Relaxed structures from a DFT study of Be on Ga's site at the threading mixed (a+c) dislocation in GaN (P63mc)

They can include metastable forms and reference structures, such as a clean host or a free molecule. Learned potentials proposed many of the starting structures, and made any amorphous part.

The defect in the dipole's cell (BeGa335N336, net moment 1 μB), relaxed in r2SCAN:
672
Lattice="19.2073 -19.3712 2.4399 18.9034 19.3712 -3.2153 0 0 10.3674" pbc="T T T"
N 21.71 9.218 -1.768
N 16.937 12.037 -1.84
N 23.342 11.995 -1.783
N 20.172 11.99 -1.74
N 15.458 14.966 -1.676
Ga 13.678 10.19 -1.571
N 18.759 14.774 -1.626
N 21.939 14.763 -1.618
Ga 28.043 7.443 -1.505
Ga 26.453 10.16 -1.367
N 20.652 17.54 -1.404
N 17.491 17.59 -1.391
Ga 16.887 10.148 -1.268
Ga 15.333 13.043 -1.278
Ga 24.915 7.422 -1.198
Ga 23.303 10.158 -1.172
Ga 24.944 12.914 -1.177
Ga 26.623 4.71 -1.125
Ga 18.544 7.363 -1.139
Ga 21.758 7.391 -1.082
Ga 20.116 10.138 -1.138
Ga 18.579 12.908 -1.102
Ga 21.782 12.908 -1.074
Ga 17.212 15.715 -0.951
Ga 20.333 4.619 -0.914
Ga 23.511 4.648 -0.939
Ga 20.386 15.677 -0.91
Ga 28.598 2.076 -0.79
Ga 25.456 1.913 -0.701
Ga 19.112 18.461 -0.676
Ga 35.34 0.966 -0.594
Ga 32.214 1.234 -0.574
Ga 19.138 1.828 -0.628
Ga 22.297 1.869 -0.639
Ga 30.309 -0.534 -0.475
Ga 27.328 -0.8 -0.359
N 32.569 4.776 -0.364
Ga 24.198 -0.885 -0.341
N 7.083 4.644 -0.282
Ga 12.851 0.543 -0.128
Ga 34.17 3.775 -0.096
N 10.355 4.582 -0.117
N 8.862 7.402 -0.076
Ga 9.887 0.844 0.032
Ga 6.74 0.914 0.046
Ga 29.256 -3.497 0.131
Ga 3.577 0.921 0.066
N 10.525 10.222 0.07
N 12.12 7.335 0.207
Ga 16.783 -3.799 0.312
Ga 5.448 3.698 0.267
Ga 8.658 3.669 0.33
N 29.555 4.793 0.27
N 13.715 4.419 0.396
Ga 7.211 6.473 0.446
N 27.982 7.467 0.435
N 13.73 10.187 0.404
Ga 11.929 3.582 0.554
Ga 10.43 6.421 0.629
N 15.331 7.293 0.587
N 26.408 10.181 0.577
Ga 31.235 -6.326 0.677
N 12.2 -4.775 0.725
Ga 31.189 4.075 0.723
N 24.895 7.416 0.748
N 16.922 10.133 0.699
N 15.402 12.986 0.686
Ga 15.393 -6.59 0.831
N 26.599 4.685 0.817
N 18.566 7.338 0.825
Ga 12.084 9.217 0.846
N 20.12 10.138 0.819
N 23.283 10.166 0.778
N 24.901 12.946 0.772
N 10.642 -7.441 0.886
N 17.13 4.511 0.925
Ga 29.607 6.599 0.887
N 21.762 7.377 0.872
N 18.588 12.923 0.859
N 21.76 12.93 0.88
N 20.363 4.586 1.046
N 23.524 4.623 1.012
Ga 13.674 6.298 1.01
N 17.198 15.74 1.014
N 20.355 15.709 1.046
Ga 13.841 -9.274 1.074
N 33.557 -1.725 1.12
Ga 28.02 9.27 1.064
Ga 13.732 12.046 1.058
N 7.553 -7.39 1.241
Ga 13.842 -4.065 1.185
N 28.659 1.998 1.16
Ga 15.283 9.18 1.188
Ga 12.274 -6.587 1.335
N 9.229 -4.668 1.27
N 16.011 1.64 1.35
N 19.166 1.784 1.332
N 22.33 1.836 1.319
N 25.493 1.877 1.257
Ga 26.505 6.528 1.316
Ga 24.882 9.247 1.346
N 19.07 18.5 1.278
N 30.317 -0.543 1.445
N 35.378 1.045 1.364
N 32.261 1.298 1.361
Ga 28.2 3.826 1.409
Ga 16.953 6.406 1.404
Ga 18.513 9.205 1.411
Ga 16.95 11.985 1.373
Ga 10.692 -9.244 1.502
N 6.168 -4.609 1.504
Ga 23.373 6.48 1.521
Ga 21.72 9.226 1.462
Ga 20.169 11.977 1.486
Ga 23.348 11.991 1.451
Ga 15.541 14.803 1.472
Be 33.722 -3.272 1.638
N 11.205 -1.986 1.564
N 24.23 -0.922 1.614
N 27.357 -0.837 1.587
Ga 15.612 3.513 1.588
Ga 20.19 6.455 1.55
Ga 18.747 14.748 1.605
Ga 21.926 14.746 1.613
N 8.066 -1.85 1.688
N 14.763 -1.362 1.702
N 17.898 -1.056 1.717
N 21.072 -0.963 1.651
Ga 18.812 3.656 1.742
Ga 25.138 3.734 1.68
Ga 9.166 -6.506 1.783
N 4.91 -1.831 1.773
Ga 35.181 -0.825 1.797
N 12.834 0.572 1.802
Ga 21.998 3.7 1.766
N 34.144 3.86 1.837
Ga 17.465 17.544 1.837
Ga 20.626 17.516 1.825
Ga 10.832 -3.823 1.851
N 23.007 -3.71 1.923
N 26.194 -3.668 1.943
Ga 32.14 -0.646 1.922
N 19.859 -3.749 2.009
N 29.399 -3.499 2.037
N 3.606 0.945 2.021
N 6.766 0.941 2
N 9.903 0.884 1.983
Ga 23.967 0.952 2.035
Ga 27.154 1.04 1.98
Ga 30.378 1.44 2.035
N 23.073 -14.724 2.128
N 24.804 -6.46 2.142
Ga 7.774 -3.708 2.14
Ga 17.669 0.832 2.1
Ga 20.804 0.912 2.071
N 19.902 -14.723 2.204
N 24.827 -11.968 2.244
N 23.264 -9.227 2.248
N 21.613 -6.489 2.174
N 16.763 -3.882 2.249
Ga 14.655 0.58 2.247
Ga 33.856 2.006 2.16
N 5.474 3.722 2.225
N 21.628 -11.982 2.27
N 26.483 -9.196 2.296
N 28.05 -6.392 2.27
Ga 4.644 -3.69 2.267
Ga 25.87 -1.787 2.348
Ga 29.032 -1.654 2.327
N 8.69 3.702 2.292
N 16.783 -14.662 2.402
N 18.472 -11.972 2.437
N 20.088 -9.249 2.355
N 18.466 -6.54 2.366
Ga 19.548 -1.883 2.43
Ga 22.706 -1.838 2.366
Ga 12.881 -1.399 2.404
Ga 9.712 -1.001 2.387
N 7.233 6.489 2.406
Ga 16.388 -2.035 2.529
Ga 3.365 -0.92 2.507
Ga 6.532 -0.929 2.459
N 11.964 3.602 2.512
N 31.072 3.752 2.536
Ga 19.617 -18.45 2.553
N 16.933 -9.259 2.619
Ga 24.642 -4.584 2.637
N 10.466 6.436 2.596
Ga 21.48 -15.683 2.736
N 31.375 -6.266 2.654
Ga 21.475 -4.624 2.674
Ga 27.909 -4.48 2.724
Ga 11.568 1.705 2.713
Ga 8.392 1.821 2.727
Ga 5.222 1.853 2.72
N 15.334 -11.94 2.759
Ga 23.229 -7.373 2.825
N 15.336 -6.562 2.77
Ga 2.059 1.851 2.752
N 29.546 6.533 2.826
N 12.122 9.204 2.819
Ga 18.339 -15.678 2.857
Ga 20.062 -12.92 2.947
Ga 23.223 -12.907 2.852
Ga 21.693 -10.155 2.932
Ga 24.871 -10.124 2.896
Ga 20.081 -7.412 2.942
Ga 26.436 -7.322 2.864
Ga 18.379 -4.685 2.85
Ga 7.103 4.616 2.94
Ga 32.675 4.68 2.883
Ga 28.084 -10.104 3.014
N 13.785 -9.243 3.014
N 13.724 -3.779 3.002
N 13.737 6.305 2.988
N 27.97 9.239 3.005
N 13.742 12.065 3.026
Ga 18.549 -10.166 3.119
Ga 29.679 -7.246 3.093
Ga 10.363 4.537 3.095
Ga 8.849 7.381 3.139
Ga 16.938 -12.89 3.188
N 12.204 -11.9 3.206
Ga 16.963 -7.443 3.232
N 33.302 -3.476 3.23
N 15.313 9.178 3.16
N 12.213 -6.529 3.274
Ga 15.313 -4.723 3.326
N 28.101 3.732 3.348
N 26.449 6.482 3.261
N 24.854 9.23 3.293
Ga 10.484 10.191 3.277
N 16.963 12.003 3.342
N 10.636 -9.21 3.443
Ga 31.63 -4.456 3.37
N 16.98 6.385 3.37
Ga 12.081 7.306 3.417
N 18.527 9.201 3.373
N 21.713 9.216 3.416
N 20.178 11.987 3.444
N 23.344 11.994 3.401
N 15.526 14.846 3.438
Ga 15.411 -10.147 3.451
N 15.541 3.525 3.523
Ga 29.702 4.737 3.514
N 20.18 6.43 3.508
N 23.339 6.447 3.472
Ga 13.83 -12.808 3.603
N 25.072 3.677 3.627
Ga 13.758 4.425 3.635
Ga 13.682 10.17 3.623
N 18.753 14.77 3.567
N 21.938 14.762 3.568
Ga 13.837 -7.448 3.671
N 9.107 -6.464 3.726
N 18.768 3.625 3.701
N 21.947 3.657 3.72
Ga 28.043 7.443 3.679
N 10.737 -3.738 3.786
N 35.146 -0.801 3.751
Ga 15.297 7.298 3.799
Ga 26.453 10.16 3.817
N 20.648 17.537 3.782
N 17.474 17.57 3.798
Ga 12.265 -10.112 3.873
N 32.108 -0.598 3.861
N 27.094 0.971 3.942
Ga 16.898 10.126 3.92
Ga 15.353 12.954 3.904
Ga 12.35 -4.73 3.971
N 17.621 0.791 4.05
N 20.751 0.863 4.024
N 23.907 0.897 3.991
N 30.307 1.336 3.978
Ga 18.549 7.356 4.047
Ga 24.916 7.421 3.986
Ga 20.12 10.135 4.047
Ga 23.304 10.157 4.012
Ga 24.945 12.914 4.007
Ga 10.709 -7.42 4.13
N 7.708 -3.658 4.086
N 33.853 2.083 4.109
Ga 17.085 4.561 4.14
Ga 26.625 4.71 4.059
Ga 21.76 7.389 4.102
Ga 18.586 12.9 4.085
Ga 21.784 12.907 4.111
N 4.595 -3.65 4.219
N 14.619 0.552 4.18
Ga 23.513 4.646 4.245
N 22.659 -1.89 4.321
N 25.829 -1.845 4.305
N 28.986 -1.764 4.293
Ga 33.513 -1.729 4.284
N 12.827 -1.323 4.34
N 9.653 -0.949 4.347
Ga 20.336 4.616 4.271
Ga 17.189 15.699 4.251
Ga 20.381 15.674 4.276
N 19.499 -1.937 4.385
N 6.475 -0.881 4.415
Ga 28.606 2.075 4.391
N 19.647 -18.414 4.508
Ga 7.58 -7.389 4.481
Ga 9.26 -4.692 4.514
N 16.387 -2.113 4.479
N 3.315 -0.879 4.461
Ga 22.302 1.867 4.545
Ga 25.464 1.908 4.484
Ga 19.103 18.454 4.508
N 21.429 -4.665 4.626
N 24.623 -4.621 4.596
Ga 35.357 0.978 4.598
Ga 32.22 1.237 4.598
Ga 15.988 1.716 4.572
Ga 19.141 1.826 4.556
N 21.5 -15.658 4.689
Ga 6.165 -4.624 4.74
N 27.903 -4.549 4.702
Ga 30.334 -0.534 4.709
N 11.505 1.789 4.671
N 2.011 1.891 4.705
N 5.178 1.893 4.674
N 8.352 1.869 4.683
N 18.349 -15.638 4.806
N 23.232 -12.89 4.806
N 23.208 -7.389 4.779
N 26.437 -7.344 4.827
N 18.304 -4.742 4.795
Ga 11.154 -2.071 4.797
Ga 24.215 -0.889 4.842
Ga 27.363 -0.817 4.825
N 32.572 4.779 4.82
N 20.055 -12.901 4.896
N 21.678 -10.152 4.883
N 24.875 -10.123 4.854
N 20.037 -7.432 4.889
Ga 8.036 -1.883 4.915
Ga 14.735 -1.281 4.94
Ga 17.88 -0.994 4.939
Ga 21.053 -0.925 4.878
N 7.083 4.641 4.901
N 28.105 -10.113 4.978
Ga 4.883 -1.853 5.002
N 16.909 -12.865 5.129
N 18.513 -10.165 5.063
N 29.709 -7.296 5.056
Ga 22.996 -3.677 5.149
Ga 12.853 0.542 5.056
Ga 34.172 3.779 5.087
N 10.357 4.58 5.066
N 8.858 7.392 5.106
N 16.895 -7.473 5.175
Ga 19.852 -3.71 5.242
Ga 26.199 -3.634 5.157
Ga 9.889 0.844 5.216
Ga 6.742 0.914 5.229
N 10.512 10.193 5.248
Ga 18.111 -17.498 5.273
N 15.197 -4.814 5.263
N 31.316 -4.409 5.258
Ga 29.487 -3.561 5.322
Ga 3.581 0.922 5.25
Ga 19.958 -14.754 5.439
Ga 23.11 -14.75 5.358
N 15.355 -10.164 5.392
Ga 21.615 -6.462 5.406
Ga 24.791 -6.432 5.368
N 12.119 7.331 5.391
N 13.763 -12.848 5.543
Ga 21.66 -11.991 5.503
Ga 24.837 -11.977 5.47
Ga 23.27 -9.216 5.477
Ga 26.469 -9.191 5.517
Ga 28.015 -6.38 5.486
Ga 16.787 -3.799 5.496
Ga 5.449 3.697 5.451
Ga 8.659 3.667 5.513
N 29.554 4.794 5.454
Ga 16.859 -14.71 5.642
Ga 20.115 -9.24 5.591
N 13.763 -7.483 5.611
Ga 18.489 -6.511 5.606
N 13.718 4.417 5.582
Ga 7.209 6.468 5.63
N 27.981 7.467 5.619
N 13.72 10.194 5.596
Ga 18.525 -11.989 5.676
Ga 11.93 3.581 5.737
N 12.202 -10.141 5.812
Ga 31.274 -6.323 5.838
Ga 10.429 6.418 5.813
N 15.329 7.295 5.772
N 26.407 10.182 5.761
Ga 16.981 -9.269 5.861
N 12.201 -4.775 5.909
Ga 31.19 4.08 5.904
N 24.894 7.416 5.932
N 16.916 10.141 5.886
N 15.368 12.999 5.877
Ga 15.4 -11.976 6.001
Ga 15.395 -6.589 6.015
N 26.599 4.684 6.001
N 18.565 7.341 6.01
Ga 12.08 9.213 6.03
N 20.117 10.14 6.004
N 23.281 10.168 5.962
N 18.574 12.923 6.043
N 24.898 12.946 5.956
N 10.643 -7.441 6.07
N 17.129 4.513 6.11
Ga 29.606 6.6 6.071
N 21.761 7.378 6.057
N 21.754 12.93 6.064
N 20.363 4.587 6.231
N 23.525 4.622 6.197
Ga 13.674 6.298 6.194
Ga 28.019 9.27 6.247
Ga 13.681 12.08 6.236
N 17.116 15.726 6.208
N 20.329 15.707 6.231
Ga 13.842 -9.273 6.257
N 33.516 -1.658 6.251
N 28.659 1.997 6.344
Ga 12.272 -11.938 6.449
N 7.553 -7.39 6.424
Ga 13.843 -4.065 6.368
N 25.498 1.871 6.442
Ga 15.275 9.188 6.37
Ga 12.275 -6.587 6.519
N 9.229 -4.668 6.454
Ga 33.228 -3.519 6.546
N 32.252 1.31 6.542
N 16.011 1.642 6.534
N 19.167 1.784 6.515
N 22.332 1.835 6.503
Ga 26.504 6.528 6.5
Ga 24.881 9.248 6.53
N 19.051 18.495 6.459
N 30.318 -0.554 6.637
N 35.372 1.024 6.557
Ga 28.198 3.826 6.592
Ga 16.952 6.409 6.587
Ga 18.508 9.211 6.596
Ga 21.718 9.228 6.646
Ga 16.924 12.002 6.561
Ga 23.344 11.992 6.635
Ga 10.692 -9.244 6.686
N 6.168 -4.609 6.688
N 11.206 -1.985 6.747
Ga 20.189 6.456 6.734
Ga 23.372 6.48 6.705
Ga 20.159 11.981 6.67
Ga 15.404 14.83 6.709
N 21.075 -0.963 6.834
N 24.235 -0.924 6.797
N 27.371 -0.861 6.775
Ga 15.609 3.514 6.77
Ga 18.705 14.749 6.781
Ga 21.91 14.748 6.796
N 8.066 -1.85 6.872
N 14.763 -1.362 6.886
N 17.899 -1.055 6.901
Ga 18.811 3.657 6.926
Ga 21.998 3.7 6.95
Ga 25.139 3.731 6.863
Ga 9.166 -6.506 6.967
Ga 10.833 -3.823 7.034
N 4.908 -1.832 6.957
Ga 35.165 -0.853 6.997
N 12.834 0.572 6.985
N 34.144 3.858 7.02
Ga 17.437 17.539 7.019
Ga 20.613 17.516 7.008
N 23.014 -3.71 7.104
N 26.214 -3.675 7.118
Ga 32.13 -0.602 7.13
N 18.061 -17.453 7.226
N 19.862 -3.749 7.192
N 3.604 0.944 7.205
N 6.765 0.941 7.184
N 9.903 0.885 7.167
Ga 23.968 0.951 7.218
Ga 27.159 1.029 7.16
Ga 30.373 1.465 7.223
N 23.074 -14.724 7.312
N 24.804 -6.462 7.325
Ga 7.773 -3.708 7.324
N 29.485 -3.585 7.291
Ga 17.669 0.833 7.283
Ga 20.804 0.913 7.254
Ga 33.856 2.005 7.342
N 19.905 -14.72 7.388
N 24.826 -11.971 7.427
N 23.263 -9.227 7.431
N 21.613 -6.488 7.358
N 16.764 -3.881 7.432
Ga 14.655 0.58 7.431
N 5.473 3.72 7.409
N 21.629 -11.981 7.453
N 20.088 -9.248 7.538
N 26.478 -9.204 7.478
N 18.467 -6.539 7.549
N 28.041 -6.415 7.452
Ga 4.643 -3.691 7.452
Ga 22.707 -1.839 7.549
Ga 25.869 -1.792 7.531
Ga 29.04 -1.674 7.502
N 8.69 3.702 7.476
N 16.785 -14.659 7.585
N 18.473 -11.97 7.621
Ga 19.549 -1.883 7.613
Ga 12.881 -1.398 7.588
Ga 9.712 -1.001 7.571
Ga 6.531 -0.929 7.643
N 7.23 6.487 7.59
Ga 19.625 -18.446 7.737
Ga 16.389 -2.034 7.712
Ga 3.362 -0.922 7.692
N 11.964 3.602 7.696
N 31.067 3.747 7.716
N 16.933 -9.258 7.803
N 31.316 -6.339 7.79
Ga 24.643 -4.586 7.815
N 10.466 6.436 7.78
Ga 21.482 -15.682 7.92
N 15.334 -11.939 7.943
Ga 21.477 -4.623 7.856
Ga 27.869 -4.514 7.903
Ga 11.568 1.705 7.897
Ga 2.056 1.848 7.936
Ga 8.392 1.821 7.911
Ga 5.221 1.852 7.904
Ga 18.343 -15.674 8.041
Ga 23.222 -12.908 8.035
Ga 23.227 -7.373 8.009
Ga 26.427 -7.334 8.048
N 15.336 -6.561 7.953
Ga 18.38 -4.684 8.034
N 29.545 6.532 8.009
N 12.117 9.209 8.004
Ga 20.062 -12.919 8.131
Ga 21.692 -10.155 8.116
Ga 24.867 -10.128 8.08
Ga 20.081 -7.412 8.126
Ga 7.102 4.614 8.124
Ga 32.673 4.675 8.067
Ga 28.076 -10.119 8.196
N 13.784 -9.242 8.197
N 13.724 -3.778 8.185
N 13.736 6.309 8.172
N 27.97 9.238 8.189
N 13.709 12.106 8.215
Ga 18.549 -10.165 8.302
Ga 29.662 -7.291 8.269
Ga 31.161 -4.43 8.28
Ga 10.363 4.537 8.279
Ga 8.847 7.377 8.325
N 15.306 9.191 8.342
Ga 16.938 -12.888 8.371
N 12.203 -11.899 8.39
Ga 16.963 -7.442 8.416
N 26.448 6.483 8.444
N 12.212 -6.529 8.458
Ga 15.314 -4.722 8.509
N 33.019 -3.573 8.479
N 28.099 3.733 8.532
N 24.852 9.23 8.476
Ga 10.473 10.181 8.468
Ga 15.411 -10.146 8.634
N 10.636 -9.21 8.627
N 16.977 6.391 8.553
Ga 12.081 7.309 8.601
N 18.517 9.213 8.558
N 15.539 3.528 8.706
Ga 29.7 4.736 8.699
N 20.176 6.435 8.691
N 23.337 6.449 8.655
Ga 13.831 -12.806 8.788
N 25.07 3.679 8.81
Ga 13.757 4.428 8.818
Ga 13.837 -7.447 8.854
N 9.105 -6.464 8.91
N 35.093 -0.836 8.946
N 18.765 3.627 8.884
N 21.944 3.659 8.903
N 10.736 -3.738 8.97
Ga 15.295 7.306 8.981
Ga 12.264 -10.111 9.057
N 32.095 -0.607 9.07
N 27.083 0.975 9.12
Ga 12.349 -4.729 9.155
N 17.618 0.793 9.233
N 20.747 0.864 9.207
N 23.9 0.9 9.173
N 30.299 1.334 9.16
Ga 10.708 -7.419 9.314
N 7.705 -3.658 9.27
N 33.843 2.08 9.289
Ga 17.082 4.564 9.322
N 4.586 -3.651 9.403
N 14.617 0.553 9.364
N 22.646 -1.89 9.503
N 25.804 -1.844 9.486
N 28.942 -1.751 9.453
Ga 33.452 -1.785 9.544
N 12.825 -1.322 9.524
N 9.651 -0.949 9.531
N 19.493 -1.937 9.568
N 3.307 -0.88 9.645
N 6.471 -0.882 9.599
N 19.643 -18.42 9.692
Ga 7.578 -7.388 9.665
Ga 9.258 -4.692 9.698
N 16.384 -2.113 9.663
N 21.413 -4.667 9.807
N 24.58 -4.628 9.772
Ga 15.986 1.718 9.755
N 21.498 -15.661 9.873
Ga 6.159 -4.623 9.924
N 27.77 -4.569 9.857
N 11.503 1.79 9.855
N 2.005 1.889 9.889
N 5.176 1.893 9.858
N 8.351 1.87 9.867
N 18.346 -15.644 9.99
N 23.23 -12.893 9.99
N 24.87 -10.128 10.037
N 23.199 -7.394 9.963
N 26.419 -7.355 10.012
N 18.298 -4.743 9.978
Ga 11.152 -2.071 9.981
N 20.053 -12.904 10.081
N 21.675 -10.155 10.066
N 20.032 -7.434 10.073
N 30.78 -4.646 10.127
Ga 8.033 -1.882 10.099
Ga 14.733 -1.281 10.123
Ga 17.876 -0.993 10.123
Ga 21.045 -0.923 10.062
N 18.511 -10.166 10.247
N 28.097 -10.12 10.163
N 29.674 -7.317 10.248
Ga 4.877 -1.853 10.185
N 16.908 -12.867 10.313
Ga 22.972 -3.677 10.335
N 16.893 -7.475 10.359
N 15.194 -4.815 10.447
Ga 19.843 -3.71 10.426
Ga 26.128 -3.632 10.352
Ga 18.106 -17.506 10.457
Ga 23.109 -14.752 10.542
Ga 19.956 -14.757 10.623
N 15.354 -10.166 10.576
Ga 21.609 -6.464 10.59
Ga 24.778 -6.435 10.552
N 13.762 -12.852 10.727
Ga 21.658 -11.993 10.687
Ga 24.835 -11.98 10.654
Ga 23.267 -9.219 10.661
Ga 26.462 -9.196 10.702
Ga 27.987 -6.38 10.672
Ga 16.859 -14.712 10.826
Ga 20.113 -9.241 10.775
N 13.762 -7.484 10.795
Ga 18.487 -6.512 10.79
Ga 18.524 -11.99 10.86
N 12.202 -10.142 10.996
Ga 16.98 -9.27 11.045
Ga 15.399 -11.978 11.185
Ga 12.272 -11.939 11.632
N 18.051 -17.462 12.409
